DFT results

| formula | system | theory | remark | substitution energy [eV] |
|---|---|---|---|---|
| wolframite-type gallium orthotantalate | Al_Ta defect, substitution level 1/4 | r²SCAN | doubtful | 5.15 |